formula	system	functional	remark	result
α-cristobalite SiO2(101) with 4.9 single silanols per nm²	Hf atom (in Cl3H2Hf2O3; bonded to 3 O, and to 2 O of the surface) of the adsorbed product of the step Hf-O-H* + HfCl4 → Hf-O-HfCl3* + HCl (earlier: HfCl4 binds at O-H and loses Cl as HCl, then H2O replaces the grafted group's Cl with OH, releasing HCl (three times)), coverage 0.61 per nm²	HSE06 ΔSCF on r2SCAN+rVV10 geometries	its lab check passed, but had no case like this; its calibration, in a metal, may not carry over; the product may have lower forms; less sure for a transition metal in a compound	Hf 4f7/2 core ionization energy (relative to the vacuum level of the surface with no adsorbate, calibrated using one experimental peak) 23.12 eV
monoclinic HfO<sub>2</sub>(-111) hydroxylated to 2.3 bridged and 2.3 terminal OH groups/nm²	surface Hf atom (bonded to 6 O, and to O of the adsorbate; 1.5 Å below the adsorbate-free surface's top heavy atom) beside intact adsorbed Hf(MeCp)2Me(OMe), adsorbed at an areal density of 0.76/nm²	r2SCAN ΔSCF on r2SCAN+rVV10 geometries	its lab check passed, but had no case like this; its calibration, in a metal, may not carry over; less sure for a transition metal in a compound	Hf 4f7/2 core ionization energy (relative to the vacuum level of the surface with no adsorbate, calibrated using one experimental peak) 21.42 eV
bare Ru(0001) surface	Hf atom (bonded to 12 C) of intact adsorbed HfCp2Me2, adsorbed at an areal density of 0.99/nm²	PBEsol ΔSCF on r2SCAN+rVV10 geometries	its lab check passed, but had no case like this; its calibration, in a metal, may not carry over; at best metastable, as a reacted form is lower; a charge-transfer final state, so the main line may lie higher; less sure for a transition metal in a compound	Hf 4f7/2 binding energy (referenced to the Fermi level, calibrated to one measured line) 15.57 eV
(0001) face of beta-Si<sub>3</sub>N<sub>4</sub> bearing 6.0 NH<sub>2</sub> and 6.0 NH species per square nanometre	Hf atom (in Cl4H5HfN3Ta; bonded to 3 N, and to 4 N of the surface) of the adsorbed product of the step Hf-N-H* + TaCl5 → Hf-N-TaCl4* + HCl (earlier: HfCl4 binds at N-H and loses Cl as HCl, then NH3 replaces the grafted group's Cl with NH2, releasing HCl (three times)), adsorbed at an areal density of 0.67/nm²	HSE06 ΔSCF on r2SCAN+rVV10 geometries	its lab check passed, but had no case like this; its calibration, in a metal, may not carry over; the product may have lower forms; less sure for a transition metal in a compound	Hf 4f7/2 core ionization energy (relative to the vacuum level of the surface with no adsorbate, calibrated using one experimental peak) 19.35 eV